Calculated properties

With r²SCAN, we obtain for trigonal RhPd (P-3m1, #164) a theoretical band gap of 0.00 eV. With r²SCAN, we obtain for a (001)-oriented surface of tetragonal WMo₂O₆ (P4₂/mnm, #136) (8.1 Å thin film) a theoretical band gap of 0.00 eV. Calculations on a sheet of YClBr2 (C2/m) (5 layers) with HSE06+D3(BJ) yield a theoretical band gap of 5.07 eV. With MS-PBEl, we obtain for HfTi2Sb (Cmcm) a theoretical band gap of 0.00 eV. With HSE, we obtain for a (001)-oriented surface of tetragonal PtPd₈ (I4/mmm, #139) (5.8 Å thin film) a theoretical band gap of 0.00 eV. With HSEsol, we obtain for the (110) surface of Y4TaN5 (I4) (10.5 Å film) a theoretical band gap of 0.00 eV. Calculations on a (100)-oriented surface of tetragonal SrLaSi₄ (I-4m2, #119) (6.6 Å thin film) with HSE yield a theoretical band gap of 0.00 eV. Calculations on a (010)-oriented surface of monoclinic Ca₂GaGeAs (P2₁/m, #11) (4.1 Å thin film) with HSE yield a theoretical band gap of 0.85 eV. Calculations on orthorhombic Ge₂SeTe (Pmc2₁, #26) with GW (G0W0@r2SCAN) yield a theoretical band gap of 0.86 eV. Calculations on the (100) surface of Y2RhAl4Ge2 (I4/mmm) (4.2 Å film) with HISS yield a theoretical band gap of 0.00 eV. Calculations on a (010)-oriented surface of monoclinic PbSnSTe (P2₁/m, #11) (4.3 Å thin film) with r²SCAN yield a theoretical band gap of 1.48 eV. With r²SCAN, we obtain for the (100) surface of W5Ag3 (Immm) (5.0 Å film) a theoretical band gap of 0.00 eV. Calculations on a (010)-oriented surface of orthorhombic Sc₆Ir₅Pt (Cmmm, #65) (19.9 Å thin film) with HSE yield a theoretical band gap of 0.00 eV. With r²SCAN, we obtain for a (110)-oriented surface of orthorhombic LaZn₄ (Cmcm, #63) (5.3 Å thin film) a theoretical band gap of 0.00 eV. Calculations on monoclinic Ca₂Zn₃In (Cm, #8) with HSE yield a theoretical band gap of 0.00 eV. With HSE, we obtain for a (001)-oriented surface of orthorhombic HfCrAl₄ (Pmma, #51) (13.1 Å thin film) a theoretical band gap of 0.00 eV. Calculations on rhombohedral CrSb₃Se₈ (R-3m, #166) with HSE yield a theoretical band gap of 0.00 eV. With HSE, we obtain for a (010)-oriented surface of monoclinic Sr₄SSe₃ (P2/c, #13) (8.7 Å thin film) a theoretical band gap of 2.78 eV. Calculations on a (100)-oriented surface of tetragonal BaPt₂As₂ (I4/mmm, #139) (8.9 Å thin film) with HSE yield a theoretical band gap of 0.00 eV. With HSE, we obtain for a (10-11)-oriented surface of rhombohedral Mg₄YCu₂ (R-3m, #166) (8.1 Å thin film) a theoretical band gap of 0.00 eV. With HSE, we obtain for a (101)-oriented surface of tetragonal tricalcium aluminate (I4/mmm, #139) (3.6 Å thin film) a theoretical band gap of 4.57 eV. Calculations on the (100) surface of Rh2Pt (I4/mmm) (4.1 Å film) with HSE yield a theoretical band gap of 0.00 eV. With HISS, we obtain for orthorhombic GaAlBSb₃ (Imm2, #44) a theoretical band gap of 0.80 eV. When SiTe (amorphous) is measured, the optical gap is 1.24 eV (mobility edge to mobility edge transition, pump-probe reflectivity). Calculations on orthorhombic silicon monotelluride (Cmc2₁, #36) with rVV10 yield a theoretical band gap of 0.17 eV. Calculations on the (001) surface of YPt2Ge (Pnma) (8.3 Å film) with MS-PBEl yield a theoretical band gap of 0.00 eV. With GGA-PBEsol, we obtain for a (100)-oriented surface of orthorhombic BaSrMgAs₂ (Cmc2₁, #36) (9.0 Å thin film) a theoretical band gap of 0.63 eV. With DFT-LDA, we obtain for a (10-11) film of SrO (about 15 Å thick) a theoretical band gap of 1.78 eV. With SOGGA, we obtain for monoclinic Sn₃TeSe₃ (P2₁/m, #11) a theoretical band gap of 0.00 eV. Calculations on a (101) thin film of Ag₂Cu₃ (~8 Å thick) with HSE yield a theoretical band gap of 0.00 eV. With MS1, we obtain for monoclinic SrAgSbSe₃ (P2₁/m, #11) a theoretical band gap of 0.79 eV. With HSE06+D3, we obtain for a 2D sheet of rhombohedral HfZr₂S₃Se₃ (R3, #146) (3 layers thick) a theoretical band gap of 1.34 eV. With HSEsol, we obtain for the (110) surface of Co3Pt5 (P4/mmm) (7.6 Å film) a theoretical band gap of 0.00 eV.